Simulation summary

Cu2O, doped with 10^18.5 cm⁻³ Na and 10^18.5 cm⁻³ F, grown at 900 °C with anion share 1 by VASP (PBEsol with hybrid band edges) => acceptor binding energy 0.145 eV
AlAs–GaAs alloy (42% GaAs) doped with Be to 10^17.7 cm⁻³ and grown at 590 °C at anion share 0.7 by HSE (33% exact exchange) with PBEsol spin-orbit shift => acceptor binding energy 0.0444 eV
ZnTe:P (N_P = 10^17.9 cm⁻³, T_growth = 750 °C, anion share = 0.55) by HSE (33% exact exchange) with Kumagai-Oba correction => acceptor binding energy 0.0447 eV
crystal of CuGaSe₂ grown at anion share 1, copper share 1 and a temperature of 350 °C, with beryllium doping of 10^16.5 per cm³ by VASP (PBEsol) => acceptor binding energy 0.0408 eV, log₁₀ of the concentration of compensating charges in cm⁻³ 16.84, dopant supersaturation -0.364 eV
ZnO grown in a hydrogen ambient (10^0 bar, 950 °C, anion share 1) with Li at a doping level of 10^15.3 cm⁻³ and given a post-growth anneal at 950 °C by VASP (PBEsol) (remark: hydrogen from H2 or its compound with the anion, whichever gives it the lower chemical potential) => acceptor binding energy 0.234 eV
cubic GaN, doped with 10^15 cm⁻³ Mg, grown at 1000 °C with anion share 1 and 10^0 bar of hydrogen, annealed at 1000 °C by HSE (33% exact exchange) (remark: hydrogen from H2 or its compound with the anion, whichever gives it the lower chemical potential) => acceptor binding energy 0.351 eV
GeO₂ grown in a hydrogen ambient (10^−3 bar, 1100 °C, anion share 1) with Ga at a doping level of 10^18.5 cm⁻³ and given a post-growth anneal at 1025 °C by VASP (PBEsol with hybrid band edges) (remark: hydrogen from H2 or its compound with the anion, whichever gives it the lower chemical potential) => acceptor binding energy 0.178 eV
CuScO₂ doped to 10^19.6 cm⁻³ with magnesium, grown at 450 °C in 10^−1 bar of hydrogen with anion and copper shares of 1 and 1 respectively, and subsequently annealed at 450 °C by our DFT code (r2SCAN) (remark: hydrogen from H2 or its compound with the anion, whichever gives it the lower chemical potential) => acceptor binding energy 0.256 eV